Calculated properties

crystal & symmetry & case & method & remark & result \\
\hline
gaseous Rh(Me-amd)(cod) & - & name: (1,5-cyclooctadiene)(N,N'-dimethylacetamidinato)rhodium & PBE0-D3(BJ)//ωB97X-D3(BJ) & not checked against measurements & vertical ionisation energy (VIE) 6.69 eV; adiabatic ionization energy 6.32 eV \\
adsorbed H2 on Mo(110) with preadsorbed F at 10.7 atoms/nm² & - & cell cross-section 1.12 nm^2 & RPBE//rev-vdW-DF2 & the same calculation in rev-vdW-DF2 missed its lab check on clean surfaces; an adsorbed state may be short-lived; it may split as it lands; the layer has a lower arrangement that the search missed & change in adsorption energy relative to the clean surface (positive = weaker binding) 0.07 eV \\
Sc(CH3)I2/Al3Sc(111) with mixed Al/Sc termination & - & - & RPBE//rev-vdW-DF2 & the same calculation in rev-vdW-DF2 missed its lab check & ΔE_form (ref. Sc(s), CH4(g), HI(g), H2(g)) -3.70 eV \\
fault with a rigid-body translation of about [0.61 -0.59 0.55] originating from a 1/2[1 -1 1] antiphase domain boundary on (2 3 1) in CsCl-structure RuAl & - & - & r²SCAN & it slid to another displacement vector as it relaxed & excess volume divided by interface area, δV 0.12 Å; shortest aluminum-aluminum distance 2.59 Å; shortest Al–Ru interatomic distance 2.50 Å; shortest ruthenium-ruthenium distance 2.48 Å \\
the reaction MoO(OH)Br2* + H* → MoOBr2* + H2O* on Si-terminated tetragonal MoSi2(112) & - & - & r2SCAN+rVV10//rev-vdW-DF2 & the same calculation in rev-vdW-DF2 missed its lab check; the surface itself rearranges; only an estimate, as no saddle converged; further bonds break past the saddle & reaction barrier referenced to the separately adsorbed reactants 1.00 eV \\
the reaction cyclo[CCCH2CH2CHCHCH2CH]* → cyclo[CCCH2CH2CCHCH2CH]* + H* on Ru(0001) & - & - & rev-vdW-DF2 & this method missed its lab check & activation barrier relative to the adsorbed reactant 0.31 eV \\
single Rh adatom at an Co-substituted A-type step of Rh(111), with every second edge atom replaced by Co & - & - & transition-state theory on PBEsol & the same calculation in r2SCAN+rVV10 missed its lab check on barriers; the added element's arrangement is assumed; the prefactor is assumed, and may be tenfold off & rate constant k(25 °C) per path for descent of the step by the exchange mechanism 6.4e+08 s⁻¹; rate constant k(100 °C) per path for descent of the step by the exchange mechanism 3.3e+09 s⁻¹; rate constant k(250 °C) per path for descent of the step by the exchange mechanism 2.2e+10 s⁻¹; rate constant k(400 °C) per path for descent of the step by the exchange mechanism 6.2e+10 s⁻¹ \\
MeOH adsorbed on fluorinated rutile TiO2(110), with 5.2 terminal F and 5.2 bridging F per nm² & - & molecular adsorption, coverage 0.87 nm⁻² & RPBE-D3//r2SCAN+rVV10 & not checked against measurements; depends on the slab's thickness; the surface is metastable, as it has a lower form & E_slab+ads − E_slab − E_ads,free -0.25 eV \\
tetragonal TlCu2Se2 & I4/mmm & r2SCAN-relaxed structure & PBEsol & - & ρλ along the a axis at constant λ 17.0 ×10⁻¹⁶ Ω m²; ρ₀λ product along c (constant mean free path approximation) 55.0 ×10⁻¹⁶ Ω m²; constant-mean-free-path ρλ (harmonic mean over the three principal axes) 22.1 ×10⁻¹⁶ Ω m² \\
(100) facet of δ-ZnCl2 & - & reaction Zn* + TMEDA(g) → Zn(TMEDA)* (TMEDA = tetramethylethylenediamine) at a top Zn atom (originally bonded to 4 Cl), 1.82 nm^2 surface supercell & rev-vdW-DF2//r2SCAN+rVV10 & not checked against measurements & reaction energy of the ligand's uptake -0.94 eV \\
diamond cubic Si & - & complex formed by gold on a lattice site and a silicon self-interstitial (Au(Si)–Si(i)), charge -1, atom: Si with 1 Au at 2.29 Å and 3 Si at 2.32 Å, 2.3 Å from the defect & PBEsol ΔSCF on r2SCAN geometries & such values missed their lab check; one k-point can split like atoms by about 0.3 eV; the frozen core may make Si's shifts 10 to 20% too large & change in silicon 2p binding energy from its perfect-crystal value -0.83 eV \\
α-quartz SiO2(0001) with 9.7 F per nm² & - & etch step (*O)SiF3 + CF2(g) → SiF3-CF2-*O (CF2 inserting into the Si-O back bond; once the site has reacted with 1 HF), 1.44 nm² cell & RPBE//r2SCAN+rVV10 & r2SCAN+rVV10 missed its lab check on barriers & activation barrier relative to the adsorbed reactants 1.54 eV; relative TS energy (separated reactants = 0) 1.63 eV; reverse activation energy 1.58 eV; overall activation barrier ΔE‡ (largest uphill difference between any state and a subsequent one) 1.63 eV \\
orthorhombic PtSi & Pnma & anti-site disordering, degree of long-range order η = 0.90, 1 for perfect order, 0 for a random alloy & PBEsol & the perfect host distorts too; part may come from the host's own distortion & RMS atomic displacement from lattice sites 0.17 Å; largest principal strain against the perfect crystal at equal volume (in any cell, uncertain by up to 2 points) 1.9 % \\
isolated system of one neutral oxygen atom and one neutral arsenic atom & - & classical trajectories on the repulsive branch of the lowest potential curve found, at the stated c.m. energy & scalar-relativistic MP2 & not checked against measurements & momentum transfer cross-section σ_mt at a collision energy of 100 eV 2.46 Å²; momentum transfer cross-section σ_mt at a collision energy of 300 eV 1.46 Å²; momentum transfer cross-section σ_mt at a collision energy of 1000 eV 0.680 Å²; momentum transfer cross-section σ_mt at a collision energy of 3000 eV 0.305 Å² \\
the aqueous cleavage of the Si-O bond of Si(OCH3)2(CH2OC(O)(CH2CH2CH3))-OCH3 by OH⁻ & - & 3 further explicit waters, etchant at 1 mol/L, associative path & ωB97M-V/SMD//B3LYP-D4 & this method missed its lab check & maximum Gibbs energy rise from the reactants or any minimum to a later transition state at 25 °C 58.7 kJ/mol; log10 k (Eyring, per bond, k in s⁻¹, 25 °C, 1 M etchant) 2.5; log10 k_Eyring (second order, per bond, k in L mol⁻¹ s⁻¹, dilute limit, 25 °C) 2.5 \\
the aqueous oxidation of the Si-H bond of Si(SiH3)3-H (a cluster model of silicon) by H2O2 with F⁻ & - & 3 further explicit waters, etchant at 1 mol/L, its parts already together, multistep oxidation & r2SCAN-D4/SMD//B3LYP-D4 & this method missed its lab check; the change with temperature is unreliable & log₁₀(k_TST/s⁻¹) per bond (80 °C, [preassociated etchant] = 1 M) -1.0 \\